Computed values

formula	space group	functional	result
Ga4Sc3Y	P4/mmm, No. 123	r2SCAN	minimum Sc–Ga interatomic distance 2.90 angstrom; minimum Y–Ga interatomic distance 2.99 angstrom
V3Tl2KF12	R-3m, No. 166	r²SCAN+U	minimum V–F interatomic distance 1.89 angstrom; minimum Tl–F interatomic distance 2.59 angstrom; minimum K–F interatomic distance 2.70 angstrom
Y4Si3S12	R3c, No. 161	r2SCAN	minimum Si–S interatomic distance 2.10 angstrom; minimum Y–S interatomic distance 2.76 angstrom
SnAu14As	Amm2, No. 38	r2SCAN	minimum Au–As interatomic distance 2.89 angstrom; nearest-neighbour spacing d(Au–Au) 2.91 angstrom; minimum Au–Sn interatomic distance 2.92 angstrom
Ni6AsP	Amm2, No. 38	r2SCAN	minimum Ni–P interatomic distance 2.23 angstrom; minimum Ni–As interatomic distance 2.34 angstrom
Zn6ScY5	Cmmm, No. 65	r2SCAN	minimum Sc–Zn interatomic distance 2.95 angstrom; minimum Y–Zn interatomic distance 3.00 angstrom
Cu3Ag2Cl8	C2/m, No. 12	r²SCAN+U	minimum Cu–Cl interatomic distance 2.30 angstrom; minimum Ag–Cl interatomic distance 2.60 angstrom
(C6H8N4)Cl2	C2/m, No. 12	r²SCAN+rVV10	minimum H–N interatomic distance 1.04 angstrom; minimum C–H interatomic distance 1.08 angstrom; minimum C–N interatomic distance 1.34 angstrom; minimum H–Cl interatomic distance 2.04 angstrom
Mg2Co2Sn	P4/mbm	r2SCAN	nearest-neighbour spacing d(Co–Co) 2.20 angstrom; minimum Co–Sn interatomic distance 2.52 angstrom; minimum Mg–Co interatomic distance 2.80 angstrom
MnCaCs2F6	Fm-3m, No. 225	r²SCAN+U	minimum Mn–F interatomic distance 2.15 angstrom; minimum Ca–F interatomic distance 2.27 angstrom; minimum Cs–F interatomic distance 3.13 angstrom
CoLaB3O7	Cmme, No. 67	r²SCAN+U	minimum B–O interatomic distance 1.41 angstrom; minimum Co–O interatomic distance 1.99 angstrom; minimum La–O interatomic distance 2.52 angstrom
RuMgY2C	P4/mmm, No. 123	r2SCAN	minimum Ru–C interatomic distance 1.96 angstrom; minimum Y–C interatomic distance 2.52 angstrom; minimum Y–Mg interatomic distance 3.19 angstrom